{"compound": "(120)-oriented orthorhombic KAl3O5 surface", "space_group": "P2_12_12_1", "method": "DFT (r2SCAN)", "surface energy per unit area [J/m^2]": 1.17}
{"compound": "(101)-oriented triclinic ordered Rb4Hf0.125Ti0.875O4 surface", "space_group": "P1", "method": "DFT (r2SCAN)", "surface energy per unit area [J/m^2]": 0.40}
{"compound": "(100)-oriented tetragonal Ir2TaO6 surface", "space_group": "P4_2/mnm", "method": "DFT (r2SCAN)", "surface energy per unit area [J/m^2]": 1.84}
{"compound": "K2Hf3Pd9As3P4", "space_group": "P21/m", "system": "(10-1) surface", "method": "r2SCAN+rVV10", "remark": "perhaps lowered by a distortion", "surface energy per unit area [J/m^2]": 1.14}
{"compound": "(101)-oriented tetragonal HfCu surface", "space_group": "P4/nmm", "method": "DFT (PBEsol)", "surface energy per unit area [J/m^2]": 2.22}
{"compound": "(111)-oriented CrB-type NiB surface", "system": "spin-unpolarized", "method": "DFT (r2SCAN)", "surface energy per unit area [J/m^2]": 1.69}
{"compound": "(01-15)-oriented rhombohedral MgCu3 surface", "space_group": "R3m", "method": "DFT (r2SCAN)", "surface energy per unit area [J/m^2]": 1.45}
{"compound": "(001)-oriented monoclinic Cs3Sc7Zr3S15 surface", "space_group": "Cm", "method": "DFT (r2SCAN)", "remark": "may be polar", "surface energy per unit area [J/m^2]": 0.32}
{"compound": "Sr2CaO3", "space_group": "P-3m1", "system": "(01-13) surface", "method": "r2SCAN+rVV10", "surface energy per unit area [J/m^2]": 0.95}
{"compound": "EuICl", "space_group": "Pmmn", "system": "(013) surface", "method": "r2SCAN+rVV10", "remark": "perhaps lowered by a distortion", "surface energy per unit area [J/m^2]": 0.12}
{"compound": "(210)-oriented tetragonal Ca5In2Pb13 surface", "space_group": "P4/m", "method": "DFT (r2SCAN)", "surface energy per unit area [J/m^2]": 0.51}
{"compound": "(210)-oriented cubic Sr2As7I surface", "space_group": "P2_13", "method": "DFT (r2SCAN)", "remark": "perhaps lowered by a distortion", "surface energy per unit area [J/m^2]": 0.29}
{"compound": "(001)-oriented monoclinic TiTe3 surface", "space_group": "P2_1/m", "method": "vdW-DF-cx", "surface energy per unit area [J/m^2]": 0.25}
{"compound": "MgAl6SiP8", "space_group": "Pm", "system": "(001) surface", "method": "DFT (r2SCAN)", "surface energy per unit area [J/m^2]": 0.85}
{"compound": "(001)-oriented monoclinic Ga3Te2S surface", "space_group": "C2/m", "method": "r2SCAN+rVV10", "surface energy per unit area [J/m^2]": 0.12}
{"compound": "(100)-oriented monoclinic V5B12 surface", "space_group": "C2/m", "method": "DFT (r2SCAN)", "surface energy per unit area [J/m^2]": 2.81}
{"compound": "(102)-oriented tetragonal Ac2NTe surface", "space_group": "P4/nmm", "method": "DFT (PBEsol)", "surface energy per unit area [J/m^2]": 0.62}
{"compound": "Sr2TiGeO6", "space_group": "P4/mmm", "system": "(101) surface", "method": "DFT (r2SCAN)", "surface energy per unit area [J/m^2]": 1.06}
{"compound": "Rb5Gd2Sc3O10", "space_group": "Cmcm", "system": "(100) surface", "method": "r2SCAN+rVV10", "surface energy per unit area [J/m^2]": 1.02}
{"compound": "(100)-oriented tetragonal ScZrIr2 surface", "space_group": "P4/mmm", "method": "DFT (r2SCAN)", "surface energy per unit area [J/m^2]": 1.76}
{"compound": "(0001)-oriented rhombohedral Li3Ta8Ir8Al3Sn5 surface", "space_group": "R3m", "method": "DFT (r2SCAN)", "remark": "may be polar", "surface energy per unit area [J/m^2]": 2.04}
{"compound": "(02-1)-oriented triclinic Pt9Al surface", "space_group": "P-1", "method": "DFT (r2SCAN)", "surface energy per unit area [J/m^2]": 1.67}
{"compound": "PbSiC2", "space_group": "P3m1", "system": "(11-21) surface", "method": "DFT (PBEsol)", "remark": "may be polar", "surface energy per unit area [J/m^2]": 0.38}
{"compound": "(100)-oriented triclinic V7Te10 surface", "space_group": "P-1", "method": "r2SCAN+rVV10", "surface energy per unit area [J/m^2]": 0.60}